Computed values

* 3C-SiC:In (F-43m, [In] = 3.0×10²¹ cm⁻³, 6.25% of Si sites), periodic array of neutral dopants, at the undoped r2SCAN lattice, no spin-orbit coupling: TASK on r2SCAN geometries (remark: the same calculation in HSE06 missed its lab check) calculated change in E_g with doping (host-like valence edge to host-like conduction edge) -0.036 eV
* amorphous indium gallium zinc oxide with an atomic ratio of In:Ga:Zn = 4:1:1, H atom (neighbours In at 2.20 Å (which has 6 O); nearest O at 2.30 and 2.39 Å) with the most spin in its sphere at interstitial H (charge 0; as H on metal; nearest metals In at 2.2 Å, In at 2.6 Å, Ga at 2.6 Å, In at 2.7 Å and In at 3.0 Å): LAK on r2SCAN geometries (remark: a learned potential made the glass; the structure isn't a minimum in HSE06; this form is never the stable one in HSE06) A_iso(¹H) 1127 MHz, ¹H A-tensor principal value (smallest by absolute value) 1126 MHz, ¹H A-tensor principal value (middle by absolute value) 1127 MHz, largest-magnitude eigenvalue of the ¹H hyperfine matrix 1129 MHz
* N_O in low-density a-InGaZnO4 (5.24 g/cm³), at an O site originally bonded to Ga at 1.84 Å, Ga at 1.84 Å, Zn at 2.04 Å: HSE06 (relaxed in HSE06) (remark: a learned potential made the glass; not checked against measurements, and a related check on crystals missed; one site in one model) reaction energy for filling the oxygen vacancy with ½N2 (charge state 0 → -1, Fermi level at the CBM, negative if favorable) 0.55 eV, reaction energy for filling the oxygen vacancy with ½N2 (charge state +2 → -1, Fermi level at the CBM, negative if favorable) -0.46 eV
* gaseous ScI⁺, cation of: scandium monoiodide: ωB97M-V//ωB97X-D3(BJ) spin degeneracy of the electronic ground state 2